compound	symmetry	case	method	remark	substitutional energy [eV]
Ni5 Te8	P-3m1, no. 164	point defect Zn_Ni (site 3 of 3), 1 in 10	PET-OMat-S (machine-learned potential)	-	0.55
In1 N5 Sc3 Y1	R3m, no. 160	point defect O_N (site 5 of 5), 1 in 20	r²SCAN	-	-2.95
AgMnPO4	P-1	Si substituting for P (site 1 of 2), 1 in 4	GGA-PBE	-	-0.75
Nb1 Se4 W1	P-6m2, no. 187	point defect As_Se (next to 3 Nb), 1 in 16	PBE+D3(BJ)	-	1.64
α2-Ti3Al	-	point defect Hf_Ti, under -2.25% of biaxial strain in the (0001) plane, 1 in 18	GGA-PBEsol	-	0.41
S2 Te2 V1 W1	P-6m2, no. 187	point defect Se_Te, 1 in 8	r2SCAN+rVV10	doubtful: it includes the strain energy of another functional's geometry	-1.05
PbSiGe2	P-4m2	Bi substituting for Ge, 1 in 16	r²SCAN	doubtful: it includes the strain energy of another functional's geometry	0.83
C2 Si1 Ti1	P3m1, no. 156	point defect In_Ti (site 2 of 3), 1 in 9	GGA-PBEsol	-	3.37
RbGa3	F222	Sn substituting for Ga (4-fold site), 1 in 18	MACE-MPA-0 (machine-learned potential)	-	0.08
Mo1 S2 Se2 W1	P-6m2, no. 187	point defect Ta_W, 1 in 4	rev-vdW-DF2	-	-0.94
La1 P2 Ru2	I4/mmm, no. 139	point defect Sb_P, 1 in 10	r²SCAN	-	1.58
Al1 B1 Sb2	R3m, no. 160	point defect Pb_Al, 1 in 7	GGA-PBE	doubtful: it includes the strain energy of another functional's geometry	1.69